* Al_Hf–V_O complex at the 180° (100) domain wall in orthorhombic Pca2_1 Hf0.5Zr0.5O2, wall retaining the tetragonal pattern and polar-layer alignment, layer-by-layer cation order along [001], q = +1, defect at reduced coordinates (0, 0, 0) and (0.25, -0.25, 0.25) of the nonpolar parent structure, 3-fold oxygen site, 51 Å² of wall per defect: r2SCAN on r2SCAN+rVV10 geometries (remark: not checked against measurements; the defect partly reverses its neighbours; the defect changes its form as the wall passes; uncorrected for its images' field, which can attract the wall) absolute energy difference between the two domains 0.361 eV
* Si-terminated IrSi(011) with an adsorbed N atom (axes b < a < c): r2SCAN+rVV10//rev-vdW-DF2 (remark: the same calculation in rev-vdW-DF2 missed its lab check) E_form using NH3 gas and H2 gas as references 1.72 eV
* BH3 adsorbate on a clean RuAl(110) substrate, adsorbed without dissociation, 1.00/nm²: RPBE (remark: the same calculation in r2SCAN+rVV10 missed its lab check; partly dissociated, with a bond stretched by over 18%; counts from the monomer, though the vapour can be largely dimers) E_ad (negative values indicate attraction to the surface) -2.18 eV
* free-standing wurtzite (P6_3mc) AlN(11-20) slab with 8 cation layers, clean slab: r2SCAN+rVV10 (remark: not checked against measurements) polar displacement at the film center normalized to the bulk value (along the bulk polar direction) 101 %, magnitude of the lateral cation–anion polar displacement at the film's mid-thickness 0.596 Å, absolute value of the out-of-plane polar displacement u_OOP (cations relative to anions, slab centre) 0.000 Å